DFT results

Crystal, Space group, System, Theory, Remark, Result
silicon carbide, "P6_3mc, hexagonal", "(11-20) slab, 4H polytype, 15.4 Å slab, relaxed in the 1×1 cell, cut between atomic planes 1.54 Å apart, with Si and C outermost on both sides", r2SCAN meta-GGA, may be a surface state, ionisation potential (vacuum level minus highest occupied level) 5.72 eV
silicon, "Fd-3m, cubic", "cleavage fracture on a (111) plane decorated with As_Si substitutional defects, 3.9 As atoms/nm² (1 per 2 primitive surface cells), charge-neutral supercell, cleaved between atomic layers 2.36 Å apart, As on the relaxed cleavage surface", r2SCAN meta-GGA, may depend on the slab's thickness; may be a surface state, ionization energy from the highest occupied level of the As-containing surface 5.16 eV
gallium nitride, "P6_3mc, hexagonal", "cleavage fracture on a (10-10) plane decorated with B_Ga substitutional defects, wurtzite-type, B sheet concentration 1.51 nm⁻², i.e. 1 per 4 (1×1) cells of the plane, no net charge, original interplanar gap of 1.84 Å at the cut, each half ending in Ga and N, B at the surface following cleavage and relaxation", r2SCAN meta-GGA, may be a surface state, ionization energy from the highest occupied level of the B-containing surface 5.86 eV